Calculated properties

ordered Ga₀.₂₅Al₀.₇₅P₀.₅As₀.₅ (11-20) (P3m1, #156), 9.8-Å-thick slab by HISS (remark: doubtful: it includes the strain energy of another functional's geometry) → surface formation energy 0.84 J/m²
MgGa₂Te₄ (101) (I-42m, #121), 21.4-Å-thick slab by r2SCAN → surface formation energy 0.32 J/m²
InGa4As5 (I-4m2), (100) surface, 4.1 Å film by r2SCAN → surface formation energy 0.54 J/m²
TaWCo₄ (10-10) (P6₃mc, #186), 12.1-Å-thick slab by PET-OMat-S (machine-learned potential) → surface formation energy 2.68 J/m²
Tl₂Cu₂SnSe₄ (110) (Fmm2, #42), 8.0-Å-thick slab by SevenNet-0 (machine-learned potential) → surface formation energy 0.08 J/m²
Ca₃CrN₃ (001) (Cmcm, #63), 10.0-Å-thick slab by r2SCAN+rVV10 (remark: doubtful: it includes the strain energy of another functional's geometry) → surface formation energy 0.99 J/m²
MgCuP (11-20) (P6₃mc, #186), 9.9-Å-thick slab by PET-MAD-S 1.6 (machine-learned potential) (remark: doubtful: the cells may differ in a second way, such as a distortion that only some of them made, so their differences needn't come from the stated change) → surface formation energy 0.90 J/m²
TiNbRu3Al (Amm2), (010) surface, 4.3 Å film by rMS-RPBEl (remark: doubtful: it includes the strain energy of another functional's geometry) → surface formation energy 2.55 J/m²
FePd₃ (100) (I4/mmm, #139), 7.7-Å-thick slab by r2SCAN → surface formation energy 1.82 J/m²
MgTl₂SiSe₄ (100) (I-42m, #121), 4.0-Å-thick slab by AM05 → surface formation energy 0.20 J/m²
EuHfS₃ (001) (Pnma, #62), 12.9-Å-thick slab by PBEsol → surface formation energy 0.77 J/m²
Y3AsS2 (P-3m1), (10-10) surface, 10.2 Å film by PET-OMAD-S (machine-learned potential) → surface formation energy 1.25 J/m²
Ti₄SiC₂Sb (11-20) (P-6m2, #187), 7.8-Å-thick slab by vdW-DF (remark: doubtful: it includes the strain energy of another functional's geometry) → surface formation energy 1.73 J/m²
Y₃PtIn₃Sn₂ (10-10) (P-62m, #189), 6.5-Å-thick slab by r2SCAN+D3(BJ)-ATM → surface formation energy 0.92 J/m²
NiSnBi (11-20) (R-3m, #166), 6.4-Å-thick slab by PBEsol → surface formation energy 0.79 J/m²
IrCo2NiGa4 (R-3m), (11-20) surface, 10.3 Å film by r2SCAN → surface formation energy 1.40 J/m²